Simulation summary

InRh$_2$Zr$_2$(100) (P4/mbm, #127), thickness t = 3.7 Å | PBEsol | density of states within about 0.2 eV of the Fermi level: 1.021 states/eV per atom
Hf$_2$YN$_3$(11$\bar{2}$0) (P$\bar{3}$m1, #164), thickness t = 8.1 Å | HSE06 | density of states within about 0.2 eV of the Fermi level: 0.226 states/eV per atom
TaZrSi$_2$C$_4$ (P1, #1) | r2SCAN | volume: 12.3 Å³ per atom
IrCaB(100) (C2/m, #12), thickness t = 3.5 Å | PBEsol | surface energy: 1.78 J/m²
CdNa$_2$GeSe$_4$ (I$\bar{4}$, #82), Ga on the Ge site ($\mathrm{Ga_{Ge}}$), 1 of 4 replaced | r2SCAN | substitution energy: 0.36 eV
AuAgBa$_4$O$_6$ (Cmcm, #63), P on the O site ($\mathrm{P_{O}}$) (site 3 of 3), 1 of 12 replaced | DD-RSH-CAM (remark: doubtful) | calculated widest gap near the Fermi level: 1.706 eV | net spin moment of the cell: 0.000 μB | largest spin moment on one atom: 0.001 μB
Cr$_2$Ti$_2$CN$_3$ (R$\bar{3}$m, #166) | TASK | density of states within about 0.2 eV of the Fermi level: 0.416 states/eV per atom | spin polarisation near the Fermi level: 40.91 % | largest spin moment on one atom: 2.685 μB
BiLaK$_2$Se$_4$ (P2/m, #10) | r2SCAN | bulk modulus: 35 GPa
Y$_5$Si$_3$ (P6$_3$/mcm, #193), As on the Si site ($\mathrm{As_{Si}}$), 1 of 12 replaced | r2SCAN | lattice constant a: 8.457 Å | lattice constant c: 6.379 Å | mean distance from the doped site to its 11 nearest neighbours: 3.227 Å | change in volume per atom: -0.287 %
delafossite CuInO2 (R-3m), S substituting for O, 6.25% S | HSE06 | lattice constant a: 3.342 Å | lattice constant c: 17.61 Å | mean distance from the doped site to its nearest neighbour: 2.004 Å | change in volume per atom: 3.517 %
HgCd$_4$S$_2$Se$_3$ (Cm, #8) | B1WC | calculated band gap: 0.92 eV
PdPt$_2$(110) (I4/mmm, #139), thickness t = 5.9 Å | HSE06 (remark: doubtful: it includes the strain energy of another functional's geometry) | surface energy: 1.87 J/m²